Task: estimate the LAK result for Sr2Ag2ZrSe4S in Cm (remark: doubtful: it includes the strain energy of another functional's geometry).
Answer: formation energy -1.42 eV/atom